crystal  symmetry  theory  result
AlK$_{2}$LiP$_{2}$  No. 72  r2SCAN meta-GGA  mean atoms-in-molecules (AIM) basin volume for K 22.4 Å3; mean atoms-in-molecules (AIM) basin volume for Li 3.8 Å3; mean atoms-in-molecules (AIM) basin volume for Al 6.4 Å3; mean atoms-in-molecules (AIM) basin volume for P 41.5 Å3
Ag$_{5}$Ca$_{6}$  No. 71  r2SCAN meta-GGA  mean atoms-in-molecules (AIM) basin volume for Ca 16.6 Å3; mean atoms-in-molecules (AIM) basin volume for Ag 39.8 Å3
In$_{2}$LaSb  No. 123  r²SCAN+rVV10  mean atoms-in-molecules (AIM) basin volume for La 23.1 Å3; mean atoms-in-molecules (AIM) basin volume for In 26.4 Å3; mean atoms-in-molecules (AIM) basin volume for Sb 32.8 Å3
CuSn$_{4}$Y$_{2}$  No. 38  r2SCAN meta-GGA  mean atoms-in-molecules (AIM) basin volume for Y 17.7 Å3; mean atoms-in-molecules (AIM) basin volume for Cu 16.9 Å3; mean atoms-in-molecules (AIM) basin volume for Sn 29.7 Å3
Pt$_{7}$Si$_{4}$Y$_{3}$  No. 12  r2SCAN meta-GGA  mean atoms-in-molecules (AIM) basin volume for Y 13.7 Å3; mean atoms-in-molecules (AIM) basin volume for Pt 21.3 Å3; mean atoms-in-molecules (AIM) basin volume for Si 11.9 Å3
Sr2MgCu4Sn3  P-4m2  r2SCAN meta-GGA  mean atoms-in-molecules (AIM) basin volume for Sr 19.6 Å3; mean atoms-in-molecules (AIM) basin volume for Mg 8.2 Å3; mean atoms-in-molecules (AIM) basin volume for Cu 21.1 Å3; mean atoms-in-molecules (AIM) basin volume for Sn 28.9 Å3
BrMoO$_{4}$Pr  No. 2  r2SCAN meta-GGA  mean atoms-in-molecules (AIM) basin volume for Pr 17.6 Å3; mean atoms-in-molecules (AIM) basin volume for Mo 11.0 Å3; mean atoms-in-molecules (AIM) basin volume for O 17.0 Å3; mean atoms-in-molecules (AIM) basin volume for Br 38.2 Å3
NaCm(SO$_{4}$)$_{2}$  No. 2  r2SCAN meta-GGA  mean atoms-in-molecules (AIM) basin volume for Na 9.1 Å3; mean Bader volume per curium atom 16.3 Å3; mean atoms-in-molecules (AIM) basin volume for S 3.4 Å3; mean atoms-in-molecules (AIM) basin volume for O 15.0 Å3
CuLaZn  No. 62  r2SCAN meta-GGA  mean atoms-in-molecules (AIM) basin volume for La 23.3 Å3; mean atoms-in-molecules (AIM) basin volume for Cu 19.7 Å3; mean atoms-in-molecules (AIM) basin volume for Zn 19.5 Å3
La$_{2}$N$_{4}$Pu  No. 55  r2SCAN meta-GGA  mean atoms-in-molecules (AIM) basin volume for La 19.2 Å3; mean atoms-in-molecules (AIM) basin volume for Pu 15.3 Å3; mean atoms-in-molecules (AIM) basin volume for N 14.6 Å3
OsScTcW  No. 216  r2SCAN meta-GGA  mean atoms-in-molecules (AIM) basin volume for Sc 8.9 Å3; mean atoms-in-molecules (AIM) basin volume for W 15.4 Å3; mean atoms-in-molecules (AIM) basin volume for Tc 17.2 Å3; mean atoms-in-molecules (AIM) basin volume for Os 20.7 Å3
vlodavetsite (Ca$_{2}$Al(SO$_{4}$)$_{2}$ClF$_{2}$·4H$_{2}$O)  -  r2SCAN meta-GGA  mean atoms-in-molecules (AIM) basin volume for F 15.6 Å3
β-O$_{7}$P$_{2}$Zn$_{2}$  -  r2SCAN meta-GGA  mean atoms-in-molecules (AIM) basin volume for Zn 9.3 Å3; mean atoms-in-molecules (AIM) basin volume for P 2.7 Å3; mean atoms-in-molecules (AIM) basin volume for O 13.5 Å3
Al$_{2}$AuCu$_{8}$  No. 12  r2SCAN meta-GGA  mean atoms-in-molecules (AIM) basin volume for Cu 13.0 Å3; mean atoms-in-molecules (AIM) basin volume for Au 18.2 Å3; mean atoms-in-molecules (AIM) basin volume for Al 7.8 Å3
AuCoNb$_{2}$  No. 123  r2SCAN meta-GGA  mean atoms-in-molecules (AIM) basin volume for Nb 14.6 Å3; mean atoms-in-molecules (AIM) basin volume for Co 13.9 Å3; mean atoms-in-molecules (AIM) basin volume for Au 20.2 Å3
In3Ga  Imm2  r2SCAN meta-GGA  mean atoms-in-molecules (AIM) basin volume for In 25.6 Å3; mean atoms-in-molecules (AIM) basin volume for Ga 21.8 Å3
Ba$_{6}$CaSr$_{12}$  No. 148  r2SCAN meta-GGA  mean atoms-in-molecules (AIM) basin volume for Ba 56.3 Å3; mean atoms-in-molecules (AIM) basin volume for Sr 62.7 Å3; mean atoms-in-molecules (AIM) basin volume for Ca 72.0 Å3
Cu$_{2}$Mo$_{3}$O$_{12}$Yb  No. 11  r²SCAN+U  mean atoms-in-molecules (AIM) basin volume for Yb 12.5 Å3; mean atoms-in-molecules (AIM) basin volume for Cu 10.2 Å3; mean atoms-in-molecules (AIM) basin volume for Mo 10.4 Å3; mean atoms-in-molecules (AIM) basin volume for O 14.9 Å3
Ba2CuAu6Sn  C2/m  r2SCAN meta-GGA  mean atoms-in-molecules (AIM) basin volume for Ba 28.3 Å3; mean atoms-in-molecules (AIM) basin volume for Cu 13.5 Å3; mean atoms-in-molecules (AIM) basin volume for Au 27.4 Å3; mean atoms-in-molecules (AIM) basin volume for Sn 21.6 Å3
AuPd$_{3}$Sn$_{4}$Sr$_{2}$  No. 115  r2SCAN meta-GGA  mean atoms-in-molecules (AIM) basin volume for Sr 19.8 Å3; mean atoms-in-molecules (AIM) basin volume for Pd 24.4 Å3; mean atoms-in-molecules (AIM) basin volume for Au 26.4 Å3; mean atoms-in-molecules (AIM) basin volume for Sn 24.3 Å3
Mg$_{2}$O$_{4}$Tc  No. 44  r2SCAN meta-GGA  mean atoms-in-molecules (AIM) basin volume for Mg 4.9 Å3; mean atoms-in-molecules (AIM) basin volume for Tc 10.4 Å3; mean atoms-in-molecules (AIM) basin volume for O 14.0 Å3
HfO$_{6}$Sr$_{2}$Y  No. 14  r2SCAN meta-GGA  mean atoms-in-molecules (AIM) basin volume for Sr 16.8 Å3; mean atoms-in-molecules (AIM) basin volume for Y 12.1 Å3; mean atoms-in-molecules (AIM) basin volume for Hf 9.9 Å3; mean atoms-in-molecules (AIM) basin volume for O 15.2 Å3
KMnF4  P21/c  r²SCAN+U  mean atoms-in-molecules (AIM) basin volume for K 18.9 Å3; mean atoms-in-molecules (AIM) basin volume for Mn 7.7 Å3; mean atoms-in-molecules (AIM) basin volume for F 14.7 Å3
Au$_{2}$CaSr$_{2}$  No. 127  r2SCAN meta-GGA  mean atoms-in-molecules (AIM) basin volume for Sr 21.8 Å3; mean atoms-in-molecules (AIM) basin volume for Ca 25.8 Å3; mean atoms-in-molecules (AIM) basin volume for Au 41.8 Å3